{"compound": "Ba4Ta2WO12", "space_group": "R3m", "method": "DFT (r2SCAN)", "refractive indices for light polarised (across c)": 2.143, "refractive indices for light polarised (along c)": 2.032}
{"compound": "Sr(OH)Cl", "space_group": "P63mc", "method": "DFT (r2SCAN)", "refractive indices for light polarised (across c)": 1.630, "refractive indices for light polarised (along c)": 1.611}